Computed values

Rh(CH2CHCH2)2(CH2CHCH) on the (111) surface of rhodium | rev-vdW-DF2 | minimum Rh-Rh bond length between adsorbate and surface 2.59 Å | d_min(C–Rh), adsorbate C to surface Rh 2.06 Å | longest intra-adsorbate Rh-C bond length 2.21 Å | max. C-C bond length (adsorbate) 1.47 Å